DFT results

rhombohedral FeO8S2Tl (R-3) by r²SCAN+U -> mean Fe spin moment together with the spin it induces in its surroundings 5 Bohr magnetons
tetragonal FePtZr4 (P4/mcc) by r²SCAN -> mean Fe spin moment together with the spin it induces in its surroundings 1.59 Bohr magnetons
orthorhombic FeLa2Mg4Pt (Amm2) by r²SCAN -> mean Fe spin moment together with the spin it induces in its surroundings 2.12 Bohr magnetons
Ba2PaOsO8 (P-1) by r²SCAN -> mean Os spin moment together with the spin it induces in its surroundings 1 Bohr magnetons